When gallium antimonate (Cmmm) is calculated with r2SCAN meta-GGA, the formation energy is -1.79 eV/atom.
When CeNd2Os2 (Immm) is calculated with r2SCAN meta-GGA, the formation energy is -0.19 eV/atom.
When MgV4O10 (P-1) is calculated with r2SCAN+U, the formation energy is -2.50 eV/atom.
When orthorhombic perovskite CaCrO3 is calculated with HSE06 hybrid DFT, the formation energy is -2.43 eV/atom.
We ran r2SCAN meta-GGA on Ti3NiO (Cmcm) and found that its formation energy is -1.39 eV/atom.
We ran r2SCAN+U on Ba4Ti11O26 (P1) and found that its formation energy is -3.35 eV/atom.
When MgCr2B2 (I4/mmm) is calculated with r2SCAN meta-GGA, the formation energy is 0.05 eV/atom.
We ran r2SCAN meta-GGA on BaYTl2 (Fm-3m) (no spin) and found that its formation energy is -0.36 eV/atom.
We ran r2SCAN meta-GGA on Th2S3-type titanium sesquioxide and found that its formation energy is -3.18 eV/atom. In the lab, Ti2O3 (β, R-3c) shows a formation enthalpy of -1520.9 kJ/mol (298 K).
When calcium diazenide (I4/mmm) is calculated with r2SCAN meta-GGA, the formation energy is -0.65 eV/atom.
When Hf3SiO8 (I-42m) is calculated with r2SCAN meta-GGA, the formation energy is -3.57 eV/atom.
We ran r2SCANh on Ba3Ta4O12 (Im-3m) and found that its formation energy is -3.20 eV/atom.
When VMnB3 (Cmcm) is calculated with r2SCAN meta-GGA, the formation energy is -0.68 eV/atom.
We ran r2SCAN+U on Sm2MnTiO6 (P21/c) and found that its formation energy is -3.39 eV/atom.
We ran r2SCAN meta-GGA on Co2VAl (Fm-3m) and found that its formation energy is -0.44 eV/atom.
When Pr3Re2N6 (I4/mmm) is calculated with r2SCAN meta-GGA, the formation energy is -1.02 eV/atom.